Computed values

When a Co(Pt) center (site 1 of 3) in PtPdSi (space group No. 6) (on 1 of 12 sublattice sites) is calculated with r²SCAN, the substitutional energy is 0.97 eV.
We ran HISS on HgFeC4N4S4 (space group No. 82) (remark: doubtful: the cell isn't fully relaxed) and found that its highest spin magnetic moment among all atomic sites is 3.501 Bohr magnetons.
We ran GGA-PBEsol on the Zr2V3Pt(10-10) surface (space group No. 194) (13.2 Å thin film) and found that its E_vac − EF is 3.74 eV.
When Cu is calculated with GGA-PBEsol, the near-Fermi-level density of states (DOS, window half-width ≈ 0.4 eV) is 0.298 states/eV per atom.